crystal & space group & case & method & remark & result & experiment \\
\hline
AlB5N4P2 & Amm2, no. 38 & - & r2SCAN+D3(BJ) & doubtful: it includes the strain energy of another functional's geometry & formation energy -0.49 eV per atom & - \\
MnFeCoNi & P4mm, no. 99 & at the lattice parameters of MnFePdNi & DFT-r2SCAN & - & theoretical band gap 0.00 eV & - \\
Ba3Ti2SnO9 & Cmmm & - & rigid-ion Morse (force field) & - & shear modulus (Hill average) 89.31 GPa; Young's modulus (Hill average) 225.8 GPa & - \\
Cs2PdBr3Cl & Amm2, no. 38 & - & optB88-vdW & - & lowest optical phonon at the zone centre (negative if imaginary) 53.95 cm⁻¹ & - \\
ScSbTe3 & Immm, no. 71 & - & SevenNet-l3i5 (machine-learned potential) & - & volume 31.2 Å³ per atom & - \\
zinc metasilicate (ZnSiO3) & Imm2, no. 44 & input structure: Imm2 & DFT-r2SCAN & - & formation energy -2.29 eV per atom & ZnSiO3 (phase not stated): formation enthalpy -1262 kJ/mol \\
InGaN2 & R-3m, no. 166 & - & r2SCAN+D3(BJ) & - & lowest optical phonon at the zone centre (negative if imaginary) 131.7 cm⁻¹ & - \\
Cu2AuAl & Fm-3m & - & DFT-r2SCAN & - & density of states within about 0.2 eV of the Fermi level 0.248 states/eV per atom; mean Fermi velocity 12.99 10⁵ m/s & - \\
ZrTi3Te4P2 & - & free-standing 2D crystal, ε_biax = +1.5% in plane & DFT-PBEsol & - & mean distance to the nearest neighbour 2.609 Å; height between the outermost atoms 6.339 Å; shortest distance from Ti to its first shell of neighbours 2.455 Å; longest distance from Ti to its first shell of neighbours 2.813 Å & - \\
Ga5NP2As2 & R3m, no. 160 & - & DFT-PBE & - & volume 20.1 Å³ per atom & - \\
Cs2HfI6 & Fm-3m & +1% biaxial strain in the (110) plane & DFT-r2SCAN & - & energy relative to the unstrained cell 0.575 meV/atom; mean in-plane stress, positive in tension 0.197 GPa & - \\
InGa2AlO6 & R3, no. 146 & - & DFT-PBE & - & volume 10.5 Å³ per atom & - \\
FeCr2Se4 & Fd-3m, no. 227 & - & DFT-r2SCAN & - & density 5.455 g/cm³; mean distance to the nearest neighbour 2.459 Å; lattice constant a 10.50 Å; mean distance from the Se site to its 4 nearest neighbours 2.512 Å & FeCr2Se4 (monoclinic, NiAs-related, C2/m): density 5.71 g/cm³ (X-ray) \\
rutile tin(IV) oxide & P42/mnm, no. 136 & - & DFT-PBEsol & - & theoretical smallest direct gap 0.860 eV & band gap 3.6 eV (tetragonal) \\
BaPbRu2O6 & P4/mmm, no. 123 & - & DFT-PBEsol & doubtful: it includes the strain energy of another functional's geometry & formation energy -1.41 eV per atom & - \\
Bi2O2Se & I4/mmm & - & DFT-HSE06 & - & theoretical smallest direct gap 2.010 eV & - \\
ZrGeSi & C2/c & -1.2% uniaxial strain along [001] & DFT-PBEsol & - & lattice constant a 5.133 Å; lattice constant b 8.761 Å; lattice constant c 5.133 Å; density 6.323 g/cm³; mean distance to the nearest neighbour 2.667 Å; shortest distance from Ge to its first shell of neighbours 2.649 Å & - \\
Ca2ZnBi2 & Ibam, no. 72 & - & RPBE & doubtful: it includes the strain energy of another functional's geometry & formation energy -0.60 eV per atom & - \\
HgBa2CuO4 & P4/mmm, no. 123 & +3% equibiaxial strain in (001) & DFT (LDA) & - & lattice constant a 3.916 Å; lattice constant c 9.199 Å; density 7.094 g/cm³; mean distance to the nearest neighbour 2.136 Å; shortest distance from O to its first shell of neighbours 1.957 Å; strain normal to the (001) plane -2.312 % & unstrained HgBa2CuO4 (P4/mmm): a = 3.883, c = 9.513 Å (oxygen content 4+δ) \\
CoNiSi4 & R-3m, no. 166 & +1.5% uniaxial strain parallel to [0001] & DFT-PBEsol & - & lattice constant a 3.756 Å; lattice constant c 18.78 Å; density 4.992 g/cm³; mean distance to the nearest neighbour 2.302 Å; shortest distance from Ni to its first shell of neighbours 2.323 Å; longest distance from Ni to its first shell of neighbours 2.370 Å & - \\
Cu2SeI2 & Pmmm & on the lattice of Cu2SeBr2 & r2SCAN+D3(BJ) & - & density of states within about 0.2 eV of the Fermi level 0.829 states/eV per atom & - \\
Ba3SrTa2O9 & P-3m1, no. 164 & -1.5% equibiaxial strain in (0001) & DFT (LDA) & - & mean electron effective mass 0.62 electron masses & - \\
Cd6S5Se & P3m1 & - & DFT-r2SCAN & - & theoretical band gap 1.28 eV & - \\
YSc4GaN6 & P4mm, no. 99 & +2% uniaxial strain parallel to [001] & r2SCAN0 & - & theoretical band gap 1.95 eV & - \\